Simulation summary

## tetragonal intermetallic CuAl2 [#140], Zn randomly substituted for Al, 11.9 per 100 lattice sites, or 18% of the Al sites
GGA-PBEsol results
typical dNN(Zn–Zn): 2.99 Å
typical separation of Zn from its nearest Cu neighbour: 2.55 Å
typical separation of Zn from its nearest Al neighbour: 2.68 Å
typical dNN(Cu–Cu): 2.37 Å
typical separation of Cu from its nearest Al neighbour: 2.53 Å
typical dNN(Al–Al): 2.70 Å